BeZnSeTe (space group R3m)
functional: PBEsol
mass per unit volume: 5.251 g cm⁻³
mean nearest-neighbour distance: 2.326 angstrom
lattice parameter along the a axis: 3.980 angstrom
length of lattice vector c: 19.43 angstrom
average nearest-neighbor distance at the 4-coordinate Be site: 2.380 angstrom